Simulation summary

- Ni3Si (space group Pm-3m), I trapped at a vacancy of Ni, I next to 11 Ni and 1 Si, one Si atom moved from its own site to a site of Ni: r2SCAN energy quantum of the softest of the three localised iodine vibrations with the host held fixed 20 meV, I LVM energy (middle of 3 modes, fixed host) 21 meV, highest of the three localised-mode energies of iodine (frozen host) 22 meV
- gaseous norbornadiene, name: bicyclo[2.2.1]hepta-2,5-diene: binary-encounter-Bethe (BEB) theory on G0W0 levels//ωB97X-D3(BJ) (remark: this method missed its lab check) maximum total electron-impact ionization cross section 17.5 Å²
- SiH3Cl adsorbed on the Si-terminated TaSi2(10-12) surface pre-covered by 15.7 F nm⁻², 1.53 nm² cell: rev-vdW-DF2 (remark: this method missed its lab check on clean surfaces; the surface itself rearranges; the layer rearranges into a lower form than its reference; an adsorbed state may be short-lived; it may split as it lands; the layer has a lower arrangement that the search missed; the search may have missed a lower arrangement of the layer; may include a further rebuilding of the surface; it binds differently on the clean surface) weakening of adsorption relative to the clean surface (positive if weaker) 0.59 eV
- initially bare 4H-SiC(11-20), after adsorbing 3.7 HF per nm², 1.07 nm² cell: r²SCAN+rVV10 (remark: from a provisional projection) mean ICOHP of the intact Si–C back bonds before modification, for surface Si bonded to 1 F of the added atoms -8.46 eV, mean ICOHP of the intact Si–C back bonds after modification, for surface Si bonded to 1 added F -7.55 eV
- second transition state in the aqueous cleavage of the Si-C bond of SiF3-CH2Si(OH)3 (a cluster model of SiC or SiCO) by F⁻, 3 further explicit waters, etchant at 1 mol/L, associative path; at this point: Si-F forms and 3 H transfers: ωB97M-V/SMD//B3LYP-D4 Si–C(leaving group) Wiberg bond index 0.69, q_IAO(central Si) 1.87 e, IAO charge on the leaving C -1.17 e, forming-bond Si–F Wiberg index 0.21
- bare Al(111), band of the Al-N stretch of N bonded to Al and two C (mixed with the symmetric N-C stretch of CH3 bonded to N; one mode per cell) at the reacting site after the step Hf(NMe2)4 → Hf(NMe2)3* + NMe2*, 1.1 nm² cell: r²SCAN+rVV10 (remark: the product may have lower forms) average bond length for the stretching mode 1.841 Å, Cartesian spring constant between the bonded atoms along the internuclear axis 14.4 eV/Å², band composition (share of the assigned motion) 62 %
- Ge-centred dangling bond with Si₂Ge back-bonds near the SiO2/Si0.5Ge0.5(001) interface with Si0.5Ge0.5 at its own relaxed lattice constant, 0.5 Å into the Si0.5Ge0.5 from interface 2, total charge +1, reaction: Ge-H + H in a bond of the channel → bare Ge + H2: HSE06 + transition-state theory with a kT/h prefactor (remark: one path at one site in one model; the reactants have a lower arrangement; this method missed its lab check) log10 of the forward rate constant (s⁻¹) from the ZPE-corrected barrier at 125 °C 2.0, log10 of the forward rate constant (s⁻¹) from the ZPE-corrected barrier at 400 °C 6.7
- hydroxylated bixbyite In2O3(111) surface with a bridging OH density of 3.4 nm⁻², reaction O-H* + O-In(acac)2* → (O)2In(acac)* + Hacac (later ligand exchange; following O-H* + In(acac)3 → O-In(acac)2* + Hacac; the grafted In is bonded to one O and one OH of the surface), 1.78 nm² cell: RPBE//r²SCAN+rVV10 (remark: not checked against measurements; may be largely strain) net reaction energy to the desorbed, separated products 1.20 eV, ΔE_rxn (adsorbed products, before desorption) 1.85 eV, desorption energy of the gaseous product -0.65 eV
- Al2O3(1-102) (α phase, clean surface), ordered monolayer of the amine C12H27N (R-NH2 → RNH2*, R = dodecyl), 4.11 molecules per nm², 1 per cell: r²SCAN+rVV10 on rev-vdW-DF2 geometries (remark: not checked against measurements) ΔE_rxn per molecule (vs uncoated surface + gas, negative if favourable) -2.86 eV
- clean (-111) face of HfO2 in the monoclinic phase, N atom (bonded to 3 F, and to Hf of the surface) of intact adsorbed NF3, coverage 0.76 per nm²: r²SCAN ΔSCF on r²SCAN+rVV10 geometries (remark: not checked against measurements; at best metastable, as a reacted form is lower; less sure, as electrons probably drifted into a level that the hole pulls down) N 1s chemical shift referenced to the nitrogen atom bonded to 3 F in the free NF3 molecule -1.46 eV, N 1s final-state shift (screening part only) vs. N bonded to 3 F in NF3(g) -2.51 eV
- unmodified iridium (111), ordered monolayer of the thiol C10H5F17S (R-SH → RS* + ½ H2, R = 1H,1H,2H,2H-perfluorodecyl), 2.24 molecules per nm², 1 per cell: BEEF-vdW on rev-vdW-DF2 geometries (remark: not checked against measurements; a thicker slab probably binds a little more strongly) ΔE_rxn per molecule (vs uncoated surface + gas, negative if favourable) -2.11 eV
- Sr4Sn3O10 (Ruddlesden-Popper), stress-free, space group P21/c, the ideal Ruddlesden-Popper cell's axes a ≤ b: PBEsol (remark: the Ruddlesden-Popper cell can't hold tilts that may lower it) unit cell parameter a 4.057 Å, b lattice parameter 4.057 Å, length of lattice vector c 28.689 Å, V_cell/Z 236.04 Å3